We ran r2SCAN on tetragonal ScInP2O8 (I-4m2, No. 119) and found that its formation enthalpy is -2.69 eV per atom.